Simulation summary

Formula & System & Theory & Remark & Minimum bond length from adsorbed-species fluorine to surface ruthenium [Å] & Adsorbate F–H bond length [Å] \\
\hline
HF on F-precovered (14.4 F/nm²) Ru/Si-terminated CsCl-type RuSi(110) & 0.97 nm² cell & rev-vdW-DF2 & the surface itself rearranges; the layer rearranges into a lower form than its reference; an adsorbed state may be short-lived; the layer has a lower arrangement that the search missed; the search may have missed a lower arrangement of the layer; may include a further rebuilding of the surface; the layer is metastable & 2.32 & 0.97 \\